| Crystal | Theory | τ_rad [ns] |
|---|---|---|
| hBN with C on B(0,0) N(-1,-2) | r2SCAN ΔSCF energy and orbital transition dipole, with a fixed refractive index | 12.3 |
| diamond NV⁻ center under an applied strain of (−0.4, −0.4, 0)% | ΔSCF r2SCAN with transition dipole from the orbitals | 19.6 |